Computed values

scalar-relativistic CCSD(T) gives the Ti–Cu pair (neutral atoms, isolated) (lowest electronic state found, relative to the separated-atom limit) (remark: not checked against measurements) an interaction energy at a separation of 1.1 Å of 45.38 eV and an interaction energy at a separation of 1.8 Å of 1.153 eV. scalar-relativistic Hartree-Fock predicts that the Nb–Ir pair (neutral atoms, isolated) (lowest electronic state found, relative to the separated-atom limit) (remark: not checked against measurements; lacks spin-orbit coupling, which matters here) has an interaction energy at a separation of 1.8 Å of 3.646 eV and an interaction energy at a separation of 2 Å of 1.175 eV. scalar-relativistic MP2 predicts that an isolated pair of neutral Cr and Ga atoms (lowest electronic state found, relative to the separate atoms) (remark: not checked against measurements) has an interaction energy at a separation of 2.2 Å of -0.226 eV and an interaction energy at a separation of 2.4 Å of -0.631 eV. scalar-relativistic ωB97M-V gives the O–Rh pair (neutral atoms, isolated) (lowest electronic state found, relative to the separated-atom limit) (remark: not checked against measurements) an interaction energy at a separation of 1 Å of 36.85 eV, an interaction energy at a separation of 1.1 Å of 19.71 eV, an interaction energy at a separation of 1.2 Å of 9.037 eV, an interaction energy at a separation of 1.3 Å of 2.559 eV, an interaction energy at a separation of 1.4 Å of -1.157 eV and an interaction energy at a separation of 1.5 Å of -3.111 eV. scalar-relativistic MP2 gives the Pd–Cs pair (neutral atoms, isolated) (lowest electronic state found, relative to the separated-atom limit) (remark: not checked against measurements) an interaction energy at a separation of 1.2 Å of 111.3 eV, an interaction energy at a separation of 1.3 Å of 70.21 eV, an interaction energy at a separation of 1.4 Å of 44.24 eV, an interaction energy at a separation of 1.5 Å of 27.58 eV, an interaction energy at a separation of 1.6 Å of 16.78 eV and an interaction energy at a separation of 1.8 Å of 5.243 eV. scalar-relativistic CCSD(T) gives the Sc–Br pair (neutral atoms, isolated) (lowest electronic state found, relative to the separated-atom limit) (remark: not checked against measurements) an interaction energy at a separation of 0.6 Å of 732.0 eV, an interaction energy at a separation of 0.7 Å of 452.7 eV, an interaction energy at a separation of 0.8 Å of 293.2 eV, an interaction energy at a separation of 0.9 Å of 191.9 eV, an interaction energy at a separation of 1 Å of 125.5 eV and an interaction energy at a separation of 1.2 Å of 55.97 eV. scalar-relativistic Hartree-Fock predicts that the Ti–Re pair (neutral atoms, isolated) (lowest electronic state found, relative to the separated-atom limit) (remark: not checked against measurements; lacks spin-orbit coupling, which matters here) has an interaction energy at a separation of 1.6 Å of 9.362 eV, an interaction energy at a separation of 1.8 Å of 5.014 eV and an interaction energy at a separation of 2 Å of 3.006 eV. scalar-relativistic r2SCAN predicts that the Ru–In pair (neutral atoms, isolated) (lowest electronic state found, relative to the separated-atom limit) (remark: not checked against measurements) has an interaction energy at a separation of 0.8 Å of 593.1 eV, an interaction energy at a separation of 0.9 Å of 364.2 eV, an interaction energy at a separation of 1 Å of 233.3 eV, an interaction energy at a separation of 1.1 Å of 152.3 eV, an interaction energy at a separation of 1.2 Å of 99.83 eV and an interaction energy at a separation of 1.3 Å of 65.34 eV. scalar-relativistic PBE0 predicts that an isolated pair of neutral K and Se atoms (lowest electronic state found, relative to the separate atoms) (remark: not checked against measurements) has an interaction energy at a separation of 0.5 Å of 1215.2 eV, an interaction energy at a separation of 0.6 Å of 676.5 eV, an interaction energy at a separation of 0.7 Å of 413.7 eV, an interaction energy at a separation of 0.8 Å of 269.4 eV, an interaction energy at a separation of 0.9 Å of 179.3 eV and an interaction energy at a separation of 1 Å of 119.4 eV. scalar-relativistic PBE0 gives the Se–Bi pair (neutral atoms, isolated) (lowest electronic state found, relative to the separated-atom limit) (remark: not checked against measurements) an interaction energy at a separation of 0.35 Å of 9676.6 eV, an interaction energy at a separation of 0.4 Å of 6692.2 eV, an interaction energy at a separation of 0.45 Å of 4723.5 eV, an interaction energy at a separation of 0.5 Å of 3369.3 eV, an interaction energy at a separation of 0.6 Å of 1819.4 eV and an interaction energy at a separation of 0.7 Å of 1061.6 eV. scalar-relativistic CCSD(T) predicts that the B–C pair (neutral atoms, isolated) (lowest electronic state found, relative to the separated-atom limit) (remark: not checked against measurements) has an interaction energy at a separation of 0.25 Å of 506.6 eV, an interaction energy at a separation of 0.3 Å of 337.4 eV, an interaction energy at a separation of 0.35 Å of 234.3 eV, an interaction energy at a separation of 0.4 Å of 169.0 eV, an interaction energy at a separation of 0.45 Å of 126.1 eV and an interaction energy at a separation of 0.5 Å of 96.71 eV. scalar-relativistic r2SCAN predicts that the Zr–Lu pair (neutral atoms, isolated) (lowest electronic state found, relative to the separated-atom limit) (remark: not checked against measurements) has an interaction energy at a separation of 0.8 Å of 572.1 eV, an interaction energy at a separation of 0.9 Å of 347.4 eV and an interaction energy at a separation of 1 Å of 213.6 eV. scalar-relativistic Hartree-Fock gives the Fe–Ta pair (neutral atoms, isolated) (lowest electronic state found, relative to the separated-atom limit) (remark: not checked against measurements) an interaction energy at a separation of 0.3 Å of 10393.1 eV, an interaction energy at a separation of 0.35 Å of 6889.3 eV, an interaction energy at a separation of 0.4 Å of 4653.1 eV, an interaction energy at a separation of 0.45 Å of 3229.5 eV, an interaction energy at a separation of 0.5 Å of 2305.8 eV and an interaction energy at a separation of 0.6 Å of 1241.0 eV. scalar-relativistic LDA predicts that the As–Se pair (neutral atoms, isolated) (lowest electronic state found, relative to the separated-atom limit) (remark: not checked against measurements) has an interaction energy at a separation of 2 Å of -4.530 eV. scalar-relativistic ωB97M-V predicts that an isolated pair of neutral Rb and Y atoms (lowest electronic state found, relative to the separate atoms) (remark: not checked against measurements) has an interaction energy at a separation of 1.3 Å of 67.91 eV, an interaction energy at a separation of 1.4 Å of 47.80 eV, an interaction energy at a separation of 1.5 Å of 34.05 eV, an interaction energy at a separation of 1.6 Å of 24.39 eV, an interaction energy at a separation of 1.8 Å of 12.63 eV and an interaction energy at a separation of 2 Å of 6.521 eV. scalar-relativistic CCSD(T) gives the Cl–Tc pair (neutral atoms, isolated) (lowest electronic state found, relative to the separated-atom limit) (remark: not checked against measurements) an interaction energy at a separation of 1.3 Å of 27.61 eV, an interaction energy at a separation of 1.4 Å of 17.06 eV, an interaction energy at a separation of 1.5 Å of 10.02 eV, an interaction energy at a separation of 1.6 Å of 4.823 eV and an interaction energy at a separation of 1.8 Å of -0.652 eV.